crystal & symmetry & system & method & remark & result \\
\hline
La2AuSb4 & P-4m2 & Sn substituting for Sb (site 2 of 3), 6.25% Sn & r²SCAN & - & electronic DOS in a window of about ±0.4 eV centered on the Fermi energy 0.424 states/eV per atom \\
CaCo$_{2}$SiP & I4mm & substitutional Rh impurity at the Co site, on 1 of 10 sublattice sites & r2SCAN+rVV10 & - & electronic DOS in a window of about ±0.4 eV centered on the Fermi energy 0.541 states/eV per atom \\
Pd2In & Pnma & - & optPBE-vdW & - & electronic DOS in a window of about ±0.4 eV centered on the Fermi energy 0.407 states/eV per atom \\
In$_{3}$Te$_{4}$ & R-3m & substitutional Mg impurity at the In site (site 2 of 2), on 1 of 12 sublattice sites & HSE06+D3(BJ) & doubtful & electronic DOS in a window of about ±0.4 eV centered on the Fermi energy 0.178 states/eV per atom \\
Ir$_{4}$SeO$_{7}$ & P1 & widely separated impurity pair & HSE & - & electronic DOS in a window of about ±0.4 eV centered on the Fermi energy 0.368 states/eV per atom \\
T′-phase lanthanum cuprate & - & substitutional Cl impurity at the O site (4-fold site), on 1 of 20 sublattice sites & HSE & - & electronic DOS in a window of about ±0.4 eV centered on the Fermi energy 0.078 states/eV per atom \\
Pt$_{5}$AlSn & P4/mmm & neutral Pt monovacancy (11-fold site), 28 atoms/cell & r²SCAN & - & electronic DOS in a window of about ±0.4 eV centered on the Fermi energy 0.452 states/eV per atom \\
1T-NbS2 & P-3m1 & - & optPBE-vdW & - & electronic DOS in a window of about ±0.4 eV centered on the Fermi energy 0.547 states/eV per atom \\
SnGe$_{6}$ & Imm2 & - & LDA & - & electronic DOS in a window of about ±0.4 eV centered on the Fermi energy 0.063 states/eV per atom \\
Ag4Sn3Se8 & R-3m & neutral Ag-on-Sn antisite, 30-atom cell & OFR2 & - & electronic DOS in a window of about ±0.4 eV centered on the Fermi energy 0.341 states/eV per atom \\
ThFe$_{2}$Si$_{2}$ & I4/mmm & - & GGA-PBEsol & - & electronic DOS in a window of about ±0.4 eV centered on the Fermi energy 0.703 states/eV per atom \\
CrGaAl$_{2}$ & I4/mmm & neutral Ga antisite on the Cr site, 32 atoms/cell & HISS & - & electronic DOS in a window of about ±0.4 eV centered on the Fermi energy 0.247 states/eV per atom; spin polarization near the Fermi level 2.01 %; total spin moment m$_{s}$ of the cell 3.737 Bohr magnetons; largest local spin magnetic moment μ$_{spin}$ 3.568 Bohr magnetons \\